Calculated properties

gas-phase ligand-exchange reaction Al(C2H5)Cl2 + Zn(C2H5)2 → Al(C2H5)2Cl + Zn(C2H5)Cl / ωB97X-D3(BJ) / ΔS_r(T = 298 K, P = 1 bar) -10.6 J/(mol K) / zero-point energy difference (products minus reactants) 0.3 kJ mol⁻¹
initially pristine (10-10) surface of β-Si3N4 in which 4.5 nitrogen atoms per nm² have each been exchanged for 3 Br, surface area of 1.32 nm² per cell / r2SCAN+rVV10 (remark: a rebuilt layer, which a real surface needn't reach) / ΔE_vac vs. the unmodified surface (referenced to the potential deep in the slab) -0.06 eV
a-In–Ga–Zn–O with cation ratio In:Ga:Zn = 5:1:3, O atom (bonded to 2 In, 1 Ga and 1 Zn; 3.23 Å from the defect) at interstitial H (charge -1; as H on metal; nearest metals In at 1.8 Å, In at 1.9 Å, Zn at 2.8 Å, Ga at 2.9 Å and Zn at 3.2 Å) / HSE06 on r2SCAN geometries (remark: such values missed their lab check; a learned potential made the glass; usually not the lowest form at this charge) / ¹⁷O C_Q 2.44 MHz
monoclinic HfO2 in P21/c, Zr on Hf's site next to a vacancy of O, charge +1, spin 1/2, on the O site with 3 Hf at a mean 2.08 Å, about C1 symmetry, nucleus: Hf with 6 O at 2.03 to 2.22 Å, 3.43 Å from the atom with the most spin / r2SCAN on HSE06 geometries / ∫(ρ↑ − ρ↓) dV over the atom's Voronoi cell 0.181 electrons
the aqueous reaction Si(OH)3(N(CH3)(SiH3)) + H2O → SiH3(NHCH3) + Si(OH)4, undissociated molecules at 1 mol/L in pure water, no explicit solvent / ωB97M-V/C-PCM//B3LYP-D4 (remark: checked against only a few measurements) / Gibbs free energy change for the reaction at 25 °C -47.3 kJ mol⁻¹
scandium-doped P6₃mc ZnO with 1.39% substitution on the zinc sublattice (5.9×10²⁰ dopant atoms/cm³), neutral dopants in a periodic supercell, undoped r2SCAN lattice parameters, without SOC / TASK on r2SCAN geometries (remark: the same calculation in HSE06 missed its lab check) / calculated energy gap change of the dopant-free host with an equal number of excess electrons in a homogeneous neutralizing background -0.029 eV / blue shift of the absorption edge of the undoped host at the same electron concentration in jellium 0.857 eV / optical mass of the pristine host at the same free-electron density with compensating jellium 0.397 m_e / unscreened plasma frequency of the undoped host with the same number of electrons in a jellium background 1.43 eV
hydrogen-passivated germanium (001) surface with 2×1 periodicity, reaction SiH2Cl2(g) + H* → SiHCl2* + H2(g) (exchange with a surface group; the two bonds swap partners) at a surface Sn atom next to Ge, A = 2.56 nm² per surface cell / rev-vdW-DF2//r2SCAN+rVV10 (remark: not checked against measurements) / adsorption energy before reaction (negative if bound) -0.24 eV / reaction energy after desorption of the gaseous product, relative to the separated reactants -0.47 eV / pre-desorption reaction energy, from separated reactants to adsorbed products -0.53 eV / ΔE_des of the gaseous product 0.06 eV
AlSb in F-43m, interstitial Zn at the Al core of the 30° Shockley partial, Burgers vector 1/6⟨112⟩, line along ⟨110⟩, glide plane (111), core structure: glide set, with its core atoms paired along the line, one defect per 17.5 Å of line / DFT (r2SCAN) / nearest-neighbor distance of Zn at the dislocation core, charge state 0 2.84 Å / Löwdin atomic charge of Zn at the dislocation core (defect charge state 0) 0.69 e / core-centre distance of the minimum-energy site, charge 0 1.6 Å / excess Voronoi volume of its most stable site in the clean dislocation core, for charge state 0 5.2 %
MgZnO2 in Pmc21, Na_Zn, ordered alloy / DFT (r2SCAN) / no. of unpaired electrons for defect charge 0 1 / no. of unpaired electrons for defect charge -1 0.0
wurtzite AlN in P63mc, (Va_N–Hf_Al) defect complex, spin magnetic moments of 1 and 2 μB in charge states +1 and 0, respectively / HISS (remark: such values missed their lab check) / reorganisation energy λ for q = +1, starting at the q = 0 equilibrium geometry 0.79 eV / Huang–Rhys factor S for relaxation in charge state +1 from the geometry of charge state 0 14 / effective vibrational energy ħΩ of the charge +1 state along the +1/0 configuration coordinate 46 meV / reorganisation energy λ for q = 0, starting at the q = +1 equilibrium geometry 0.78 eV / Huang–Rhys factor S for relaxation in charge state 0 from the geometry of charge state +1 14 / effective vibrational energy ħΩ of the charge 0 state along the +1/0 configuration coordinate 47 meV
diamond cubic Si in Fd-3m, interstitial C, net spin 1 μB at charge +1 and 0 μB at charge 0 / DFT (r2SCAN) (remark: such values missed their lab check) / free-to-bound emission linewidth at 0 K (electron capture in charge state +1) 0.13 eV
aqueous first transition state of Si-C bond cleavage by HF in Si(OH)3-CH3, an OSG low-k cluster model, no further explicit waters, etchant at 1 mol/L, associative path; at this point: Si-F forms and H transfer / ωB97M-V/SMD//B3LYP-D4 / Wiberg bond index of the Si–C bond to the leaving group 0.83 / intrinsic atomic orbital (IAO) charge on the Si center 1.85 e / q_IAO(leaving C) -0.93 e / Wiberg bond order of the Si–F bond being formed 0.20
amorphous Si44O66 (SiOₓ, x = 1.5), one N2 molecule / transition-state theory on r2SCAN on r2SCAN+rVV10 geometries (remark: not checked against measurements; the glass is a bond-switching model; uncertain by an order of magnitude or more; a real film may be far more permeable; in some cells the top is approximate, as no saddle converged) / log10 permeability in mol/(m s Pa) at 25 °C (dilute-gas limit, median of 5 cells) -36.6 / log10 permeability in mol/(m s Pa) at 200 °C (dilute-gas limit, median of 5 cells) -28.8 / log10 permeability in mol/(m s Pa) at 400 °C (dilute-gas limit, median of 5 cells) -24.7 / log10 permeability in mol/(m s Pa) at 900 °C (dilute-gas limit, median of 5 cells) -20.6
cleavage of CO2* into CO* and O* on Ir(211) with 9.1 CO per nm² preadsorbed, in-plane cell area 1.09 nm² / harmonic transition-state theory on optB88-vdW//rev-vdW-DF2 (remark: the same calculation in rev-vdW-DF2 missed its lab check on clean surfaces' barriers) / base-10 logarithm of the forward reaction rate constant in s⁻¹ at 200 °C -1.0 / base-10 logarithm of the forward reaction rate constant in s⁻¹ at 300 °C 1.1 / base-10 logarithm of the forward reaction rate constant in s⁻¹ at 400 °C 2.5 / log10 k_b (s⁻¹ per site, unit coverages) at 300 °C 6.2 / log₁₀ of the reaction probability per gas-surface collision at 300 °C, without blocking by the layer -11.2
amorphous In-Ga oxide (In:Ga = 1:5), O atom (bonded to 3 Ga; 1.90 Å from the defect) at interstitial H (charge -1; as a hydroxyl; nearest metals Ga at 2.3 Å, Ga at 2.5 Å, Ga at 2.6 Å, Ga at 2.7 Å and Ga at 2.9 Å) / DFT (r2SCAN) (remark: such values missed their lab check; a learned potential made the glass; metals trap two of the electrons, and in HSE06 such forms are almost never as stable as charge +1; includes a lasting rearrangement of the glass) / ¹⁷O C_Q 4.28 MHz / quadrupolar asymmetry parameter η_Q 0.65
Si-Si bond of the silicon cluster model SiH3-SiH3 undergoing oxidation by HO2⁻ in aqueous solution, stepwise oxidative pathway, 1 M etchant, 2 added explicit waters / LC-ωPBE-D3(BJ)/SMD//B3LYP-D4 (remark: this method missed its lab check; the change with temperature is unreliable) / base-10 logarithm of the per-bond Eyring rate in s⁻¹ at 80 °C and an etchant concentration of 1 mol L⁻¹ -1.1